According to a mean-field microkinetic model on RPBE//rev-vdW-DF2 (worse than guessing on published processes), thermal ALD of Ru on Ru(0001) from Ru(CH3)Cp(CO)2, then (CH3)2NNH2 (doses: 10 Pa for 2 s then 100 Pa for 10 s, with 5 s purges) (remark: this model missed its lab check; the model has no sink for the precursor's carbon, so any that stays limits growth; no growth of Ru, with solid C favoured; that may be false, as this functional puts deposition too far uphill; not yet steady) has a net Ru loading per cycle at T = 100 °C of 0.0097 atoms/nm².